Calculated properties

| crystal | case | functional | remark | result |
|---|---|---|---|---|
| a-InZnO (In:Zn = 1:3) | O atom (neighbours Zn at 2.04 Å (which has 4 O), In at 2.15 Å (5 O), In at 2.18 Å (5 O), In at 2.26 Å (6 O)), defect-free, melt-quenched sample 4, broadened by 1 eV, energy scale aligned to the experimental peak of ZnO | r2SCAN with half a core hole | such values missed their lab check; a learned potential made the glass | leading-edge position of the O K-edge XAS at σ_abs = 0.25 Mb 531.81 eV; centroid energy of the O K-edge absorption spectrum between 528 and 548 eV 538.20 eV; O K-edge NEXAFS peak position (1st of 3) 533.9 eV; photon energy of O K-edge absorption peak 2 of 3 537.0 eV; O K-edge photoabsorption peak location (no. 3 of 3) 545.4 eV |
| a-InGaZnO4 (low density, 4.75 g/cc) | O atom (neighbours Zn at 1.96 Å (which has 4 O), In at 2.11 Å (5 O), In at 2.13 Å (5 O), Zn at 2.32 Å (4 O)), defect-free, melt-quenched sample 3, broadened by 1 eV, energy scale aligned to the experimental peak of ZnO | LAK with a full core hole on r2SCAN geometries | such values missed their lab check; a learned potential made the glass | leading-edge position of the O K-edge XAS at σ_abs = 0.25 Mb 531.56 eV; centroid energy of the O K-edge absorption spectrum between 528 and 548 eV 538.17 eV; O K-edge NEXAFS peak position (1st of 3) 535.3 eV; photon energy of O K-edge absorption peak 2 of 3 539.6 eV; O K-edge photoabsorption peak location (no. 3 of 3) 545.1 eV |
| a-InZnO (In:Zn = 1:1) | O atom (neighbours In at 2.01 Å (which has 5 O), Zn at 2.08 Å (4 O), In at 2.12 Å (6 O), In at 2.38 Å (6 O)), defect-free, melt-quenched sample 2, broadened by 1 eV, energy scale aligned to the experimental peak of ZnO | r2SCAN with half a core hole | such values missed their lab check; a learned potential made the glass | leading-edge position of the O K-edge XAS at σ_abs = 0.25 Mb 531.07 eV; centroid energy of the O K-edge absorption spectrum between 528 and 548 eV 538.57 eV; O K-edge NEXAFS peak position (1st of 4) 533.1 eV; photon energy of O K-edge absorption peak 2 of 4 538.2 eV; O K-edge photoabsorption peak location (no. 3 of 4) 540.2 eV; O K-edge XANES peak energy (peak 4 of 4) 547.2 eV |
| a-InGaZnO (In:Ga:Zn = 5:1:6) | O atom (neighbours Zn at 1.90 Å (which has 4 O), In at 2.04 Å (6 O), Zn at 2.12 Å (4 O), In at 2.24 Å (6 O)), defect-free, melt-quenched sample 4, broadened by 1 eV, energy scale aligned to the experimental peak of ZnO | r2SCAN with a full core hole | such values missed their lab check; a learned potential made the glass | leading-edge position of the O K-edge XAS at σ_abs = 0.25 Mb 531.77 eV; centroid energy of the O K-edge absorption spectrum between 528 and 548 eV 538.51 eV; O K-edge NEXAFS peak position (1st of 2) 534.0 eV; photon energy of O K-edge absorption peak 2 of 2 538.5 eV |